DFT results

Task: estimate the r2SCAN+rVV10 result for the reaction O-H* + O-Ga(OH)2* → (O)2Ga(OH)* + H2O (condensation; following O-H* + GaMe3 → O-GaMe2* + CH4 and then O-GaMe2* + H2O → O-GaMe(OH)* + CH4 and then O-GaMe(OH)* + H2O → O-Ga(OH)2* + CH4; the grafted Ga is bonded to one O and one OH of the surface) on hydroxylated monoclinic HfO2(-111) with 2.3 terminal and 2.3 bridging OH/nm² (surface cell area 1.31 nm²).
Answer: d(H–O) at the TS (bond formed) 1.16 Å, TS bond length of the O–H bond that is cleaved 1.35 Å, TS bond length of the Ga–O bond that is cleaved 1.95 Å and lower bound on ν_imag at the transition state 943 cm⁻¹

Q: What does r2SCAN+rVV10 give for the reaction O-Ti(OiPr)3* + H2O → O-Ti(OH)(OiPr)2* + iPrOH (co-reactant's ligand exchange; following O-H* + Ti(OiPr)4 → O-Ti(OiPr)3* + iPrOH; the grafted Ti is bonded to two O of the surface) on hydroxylated m-ZrO2(-111) surface with 4.5 nm⁻² of bridging OH (1.33 nm² surface cell)?
A: The TS bond length of the new H-O bond is 1.10 Å, the TS bond length of the new Ti-O bond is 2.25 Å, the TS bond length of the scissile O-H bond is 1.38 Å, the TS bond length of the scissile Ti-O bond is 2.07 Å and the lower bound on the magnitude of the TS imaginary frequency is 463 cm⁻¹.